DFT results

In4Ga2PAs5 (space group C2) by GGA-PBEsol → formation energy -0.22 eV/atom
MnMoSi2 (space group P21) by GGA-PBE → formation energy -0.35 eV/atom
Pb2ZnSeTe2 (space group I4mm) by LDA (remark: doubtful: it includes the strain energy of another functional's geometry) → formation energy -0.26 eV/atom
TaAlCSi (space group R3m) by MS2 (remark: doubtful: it includes the strain energy of another functional's geometry) → formation energy -0.15 eV/atom
ZnSnN2 (space group P21/c) by SevenNet-l3i5 (machine-learned potential) → formation energy 0.06 eV/atom
BaSrZr2O6 (space group Amm2) by WC (remark: doubtful: it includes the strain energy of another functional's geometry) → formation energy -3.48 eV/atom
AgHg (space group P213) by rev-vdW-DF2 (remark: doubtful: it includes the strain energy of another functional's geometry) → formation energy 0.07 eV/atom
Zn5S4Se (space group R3m) by GGA-PBE → formation energy -0.78 eV/atom
YAlN2 (space group C2/m) by PW91 (remark: doubtful: it includes the strain energy of another functional's geometry) → formation energy -1.37 eV/atom
TaSiGe2 (space group R3m) by GGA-PBE → formation energy 0.63 eV/atom
Y4AsO4Cl (space group C2/m) by GGA-PBE → formation energy -2.97 eV/atom
IrCoNiAl3 (space group P3m1) by GGA-PBE → formation energy -0.71 eV/atom
Ni9Pt2Co (space group P4/mmm) by GGA-PBE → formation energy -0.04 eV/atom
HfZrTa2O8 (space group P-4m2) by MACE-MPA-0 (machine-learned potential) → formation energy -3.07 eV/atom
ZrHfS4 (space group R-3m) by optB88-vdW (remark: doubtful: it includes the strain energy of another functional's geometry) → formation energy -1.51 eV/atom
TaNbC2 (space group R-3m) by LDA → formation energy -0.71 eV/atom
GaBC (space group P-6m2) by PET-OMat-S (machine-learned potential) → formation energy 0.24 eV/atom
Ta2Nb2WSi5 (space group R-3m) by PW91 (remark: doubtful: it includes the strain energy of another functional's geometry) → formation energy 0.02 eV/atom
YScAl2As4 (space group R-3m) by GGA-PBE (remark: doubtful: it includes the strain energy of another functional's geometry) → formation energy -0.79 eV/atom
RuAsBr (space group P-6m2) by rev-vdW-DF2 → formation energy 0.09 eV/atom
LiAuCu (space group Imma) by GGA-PBE → formation energy -0.27 eV/atom
HfZrC2 (space group Imma) by GGA-PBE (remark: doubtful: it includes the strain energy of another functional's geometry) → formation energy -0.95 eV/atom
Na2TaNbO6 (space group R-3) by GGA-PBE → formation energy -2.57 eV/atom
CoCdO3 (space group C2/c) by GGA-PBE → formation energy -0.92 eV/atom
Mg5Zn2S7 (space group Immm) by vdW-DF-cx → formation energy -1.37 eV/atom
MnFe4Pt2Ni3 (space group Pm) by r²SCAN (remark: doubtful: it includes the strain energy of another functional's geometry) → formation energy -0.21 eV/atom
Sc5Al2N7 (space group R-3m) by GGA-PBE → formation energy -1.66 eV/atom
Sn5SeTe4 (space group I4/mmm) by r²SCAN → formation energy -0.28 eV/atom
Nb2N3 (space group P-3m1) by PET-OMat-S (machine-learned potential) → formation energy -0.77 eV/atom
CdBeSSe (space group P3m1) by PET-OMAD-S (machine-learned potential) → formation energy -0.64 eV/atom
CoNiAsI (space group P3m1) by rev-vdW-DF2 → formation energy 0.03 eV/atom
GeSnO3 (space group Amm2) by SevenNet-0 (machine-learned potential) → formation energy -1.27 eV/atom